DFT results

Sr2MgH6 (space group P-3m1) | r2SCAN+rVV10 | calculated density: 3.18 g/cm^3 | energy above the lowest-energy combination of other phases: -1 meV/atom | cohesive energy E<sub>c</sub>: 2.76 eV atom⁻¹
ZrZn<sub>2</sub>Ga (space group P4/mmm) | r²SCAN | calculated density: 7.39 g/cm^3 | energy above the lowest-energy combination of other phases: -11 meV/atom | cohesive energy E<sub>c</sub>: 3.34 eV atom⁻¹ | DOS at E<sub>F</sub>: 0.29 per eV per atom
NaNdBr4 (space group P2/c, no. 13) | r2SCAN+rVV10 | calculated density: 4.09 g/cm^3 | energy above the lowest-energy combination of other phases: 57 meV/atom
Gd2NiAs2 (space group P63/mmc) | GGA-PBEsol | calculated density: 8.48 g/cm^3 | energy above the lowest-energy combination of other phases: 5 meV/atom | DOS at E<sub>F</sub>: 0.25 per eV per atom
ordered Mg<sub>2</sub>Ge<sub>0.5</sub>Si<sub>0.5</sub> (space group R-3m) | r2SCAN+rVV10 | calculated density: 2.58 g/cm^3 | energy above the lowest-energy combination of other phases: -1 meV/atom | cohesive energy E<sub>c</sub>: 2.97 eV atom⁻¹
RbNi<sub>4</sub>Sb<sub>2</sub> (space group R-3m) | r²SCAN | calculated density: 6.76 g/cm^3 | energy above the lowest-energy combination of other phases: 13 meV/atom | cohesive energy E<sub>c</sub>: 3.70 eV atom⁻¹ | DOS at E<sub>F</sub>: 0.67 per eV per atom
rock-salt PbPo | r²SCAN | calculated density: 9.33 g/cm^3 | energy above the lowest-energy combination of other phases: -159 meV/atom | cohesive energy E<sub>c</sub>: 2.85 eV atom⁻¹ [measured: density = 9.6 g/cm³ (halite)]
Ga<sub>3</sub>PSe<sub>3</sub> (space group Pmn2<sub>1</sub>) | r2SCAN+rVV10 | calculated density: 4.86 g/cm^3 | energy above the lowest-energy combination of other phases: 6 meV/atom | cohesive energy E<sub>c</sub>: 3.60 eV atom⁻¹
Hf<sub>3</sub>SiC<sub>2</sub> (space group P6<sub>3</sub>/mmc) | r²SCAN | calculated density: 11.20 g/cm^3 | energy above the lowest-energy combination of other phases: 58 meV/atom | cohesive energy E<sub>c</sub>: 7.45 eV atom⁻¹ | DOS at E<sub>F</sub>: 0.27 per eV per atom
LuMoC<sub>2</sub> (space group Pnma) | r²SCAN | calculated density: 9.92 g/cm^3 | energy above the lowest-energy combination of other phases: 30 meV/atom | cohesive energy E<sub>c</sub>: 6.70 eV atom⁻¹ | DOS at E<sub>F</sub>: 0.36 per eV per atom
Li<sub>2</sub>CoF<sub>4</sub> (space group Imma) | r2SCAN+U | calculated density: 3.41 g/cm^3 | energy above the lowest-energy combination of other phases: 20 meV/atom
Zr<sub>3</sub>O<sub>2</sub> (space group R-3c) | r²SCAN | calculated density: 7.06 g/cm^3 | energy above the lowest-energy combination of other phases: 64 meV/atom | cohesive energy E<sub>c</sub>: 6.84 eV atom⁻¹ | DOS at E<sub>F</sub>: 0.16 per eV per atom
ordered Ga<sub>0.2</sub>Al<sub>0.8</sub>Sb (space group Imm2) | r2SCAN+rVV10 | calculated density: 4.50 g/cm^3 | energy above the lowest-energy combination of other phases: 0 meV/atom | cohesive energy E<sub>c</sub>: 3.42 eV atom⁻¹
MgAlAsSe (space group R3m) | r²SCAN | calculated density: 3.48 g/cm^3 | cohesive energy E<sub>c</sub>: 3.67 eV atom⁻¹
Ca<sub>5</sub>Au<sub>2</sub> (space group C2/c) | r2SCAN+rVV10 | calculated density: 4.52 g/cm^3 | energy above the lowest-energy combination of other phases: -6 meV/atom | cohesive energy E<sub>c</sub>: 3.21 eV atom⁻¹ | DOS at E<sub>F</sub>: 0.76 per eV per atom
ordered TbSe<sub>0.5</sub>S<sub>0.5</sub> (space group R3m) | r²SCAN | calculated density: 7.80 g/cm^3 | energy above the lowest-energy combination of other phases: -4 meV/atom | DOS at E<sub>F</sub>: 0.13 per eV per atom
Si<sub>3</sub>As<sub>4</sub> (space group P-43m) | r²SCAN | calculated density: 4.20 g/cm^3 | energy above the lowest-energy combination of other phases: 68 meV/atom | cohesive energy E<sub>c</sub>: 3.68 eV atom⁻¹
K<sub>4</sub>OsO<sub>5</sub> (space group C2) | r²SCAN | calculated density: 3.90 g/cm^3 | energy above the lowest-energy combination of other phases: 24 meV/atom | cohesive energy E<sub>c</sub>: 4.12 eV atom⁻¹
CdGaSbTe (space group R3m) | r²SCAN | calculated density: 5.62 g/cm^3 | energy above the lowest-energy combination of other phases: 43 meV/atom | cohesive energy E<sub>c</sub>: 2.53 eV atom⁻¹
ZrGe2O6 (space group P-31m) | r²SCAN | calculated density: 5.85 g/cm^3 | energy above the lowest-energy combination of other phases: 32 meV/atom | cohesive energy E<sub>c</sub>: 5.80 eV atom⁻¹
KPd<sub>4</sub>Tl<sub>6</sub> (space group I-42m) | r²SCAN | calculated density: 10.48 g/cm^3 | energy above the lowest-energy combination of other phases: 10 meV/atom | cohesive energy E<sub>c</sub>: 2.92 eV atom⁻¹ | DOS at E<sub>F</sub>: 0.54 per eV per atom
LiNiRhF6 (space group P42nm) | r2SCAN+U | calculated density: 4.75 g/cm^3 | energy above the lowest-energy combination of other phases: -13 meV/atom
AgTaWO<sub>6</sub> (space group R3) | r2SCAN+rVV10 | calculated density: 8.24 g/cm^3 | energy above the lowest-energy combination of other phases: 28 meV/atom | cohesive energy E<sub>c</sub>: 6.39 eV atom⁻¹
Sr2InF7 (space group P21/c) | r²SCAN | calculated density: 5.04 g/cm^3 | energy above the lowest-energy combination of other phases: -28 meV/atom | cohesive energy E<sub>c</sub>: 4.92 eV atom⁻¹
defect chalcopyrite HgIn<sub>2</sub>Te<sub>4</sub> | r²SCAN | calculated density: 6.15 g/cm^3 | energy above the lowest-energy combination of other phases: -16 meV/atom | cohesive energy E<sub>c</sub>: 2.46 eV atom⁻¹ [measured: density = 6.3 g/cm³ (defect chalcopyrite, structure assignment marked uncertain)]
Mn<sub>2</sub>VO<sub>5</sub> (space group Pnma) | r2SCAN+U | calculated density: 4.06 g/cm^3 | energy above the lowest-energy combination of other phases: 36 meV/atom
CdIn<sub>7</sub> (space group Fm-3m) | r²SCAN | calculated density: 7.38 g/cm^3 | cohesive energy E<sub>c</sub>: 2.22 eV atom⁻¹ | DOS at E<sub>F</sub>: 0.41 per eV per atom
La<sub>2</sub>SiP (space group Cmcm) | DFT-LDA | calculated density: 5.43 g/cm^3 | energy above the lowest-energy combination of other phases: 15 meV/atom | DOS at E<sub>F</sub>: 0.45 per eV per atom
BaSb<sub>2</sub>B<sub>2</sub>O<sub>7</sub> (space group R32) | r²SCAN | calculated density: 5.16 g/cm^3 | energy above the lowest-energy combination of other phases: 8 meV/atom | cohesive energy E<sub>c</sub>: 5.56 eV atom⁻¹
HfNbFe<sub>4</sub> (space group F-43m) | r²SCAN | calculated density: 9.74 g/cm^3 | energy above the lowest-energy combination of other phases: 16 meV/atom | cohesive energy E<sub>c</sub>: 5.37 eV atom⁻¹ | DOS at E<sub>F</sub>: 0.72 per eV per atom
K3ScV2O8 (space group P-3m1) | GGA-PBEsol | calculated density: 3.08 g/cm^3
Y<sub>4</sub>MgIr (space group F-43m) | r²SCAN | calculated density: 5.79 g/cm^3 | energy above the lowest-energy combination of other phases: 1 meV/atom | cohesive energy E<sub>c</sub>: 4.66 eV atom⁻¹ | DOS at E<sub>F</sub>: 1.02 per eV per atom